{"formula": "LaCmO2Br2", "sg": "P4mm", "xc": "r²SCAN+rVV10", "average Bader charge of La [e]": 2.09, "Bader partial charge averaged over Cm sites [e]": 2.06, "average Bader charge of O [e]": -1.34, "average Bader charge of Br [e]": -0.74}
{"formula": "CsPu(PO4)2", "sg": "P-3", "xc": "DFT-r2SCAN", "abs(m_spin) on Pu (SOC) [Bohr magnetons]": 2.61, "total ms (with SOC) [μB per formula unit]": 2.84}